Task: estimate the r²SCAN+rVV10 result for the reaction B-O-H* + ZnEt2 → B-O-ZnEt* + C2H6 (next cycle's ligand exchange; following O-H* + BCl3 → O-BCl2* + HCl and then O-BCl2* + H2O → O-BCl(OH)* + HCl and then O-BCl(OH)* + H2O → O-B(OH)2* + HCl; the grafted B is bonded to one O of the surface) on α-cristobalite SiO2(101) with a single-silanol density of 4.9 nm⁻² (slab area 1.63 nm² per cell).
Answer: ZPE correction to the activation energy relative to the adsorbed state -0.11 eV, zero-point correction to ETS − E(separated reactants) -0.07 eV, zero-point vibrational energy (ZPVE) correction to the adsorption energy prior to reaction 0.04 eV and ZPE(separated products) − ZPE(separated reactants) 0.01 eV